Computed values

formula  space group  functional  remark  excess enthalpy over a mechanical mixture of F4̄3m TaPtAl and F4̄3m TaPtIn [meV per atom]
Ta₄Pt₄Al₃In  No. 215  LDA  doubtful: it includes the strain energy of another functional's geometry  2.603